{"compound": "GeH on MoTeS", "method": "r2SCAN+rVV10", "remark": "unreliable, as it has next to no gap", "binding energy [meV/Å²]": 10.25, "spacing [Å]": 2.595}
{"compound": "ZrNCl on MoSe2", "method": "r2SCAN+rVV10", "binding energy [meV/Å²]": 14.16, "spacing [Å]": 3.526, "interface dipole [eV]": -0.068}
{"compound": "MoSi2N4 on Bi2Te2Se", "method": "r2SCAN+rVV10", "binding energy [meV/Å²]": 16.02, "spacing [Å]": 3.523, "interface dipole [eV]": -0.152}
{"compound": "2D heterostructure ZrSeS/ZrSSe", "method": "r2SCAN+rVV10", "binding energy [meV/Å²]": 13.60, "spacing [Å]": 3.348, "interface dipole [eV]": 0.015}